Simulation summary

free-standing (111) slab of monoclinic (P21/c) ZrO2 with 5 cation layers, oxygen replaced with nitrogen on both faces, 1 × (3 out, 2 in) per face per 49 Å² cell
functional: one-shot HSE06 on r²SCAN+rVV10 orbitals and geometries
remark: this method missed its lab check; the k-mesh can miss a band edge
E_vac − E_VBM(bulk) averaged over both surfaces: 7.32 eV